a free-standing (011) film of 8 cation layers cut from polar orthorhombic (Pca21) ZrO2, polar axis c, with 5 H2O taken up on each face per 38 Å² cell | r2SCAN+rVV10 (remark: not checked against measurements; some molecules are loosely bound and turn easily; sensitive to the arrangement of H) | vacuum level offset ΔE_vac (positive polar face minus negative polar face) -2.07 eV